Computed values

fcc Th, (110) slab, t_film = 8.8 Å
functional: WC
remark: doubtful: it includes the strain energy of another functional's geometry
surface energy: 1.39 J m-2